Simulation summary

r²SCAN+rVV10 gives Cu2Te [C2/m] (temperature: 40) (remark: without scattering by electrons; metallic, and in good metals electrons carry most of the heat; the lattice part leaves out scattering by electrons, so may be too high) a maximum directional lattice thermal conductivity at 40 K from the Boltzmann transport equation with r2SCAN of 25.29 W/(m K), a mean κ_lat at 40 K with no phonon–isotope scattering (r2SCAN phonon BTE) of 20.05 W/(m K), a r2SCAN phonon thermal conductivity in the a direction at 40 K from Boltzmann transport theory of 25.28 W/(m K), a phonon thermal conductivity along b at 40 K from r²SCAN Boltzmann transport calculations of 24.27 W/(m K) and a κph ∥ c (40 K, BTE, r2SCAN) of 9.26 W/(m K).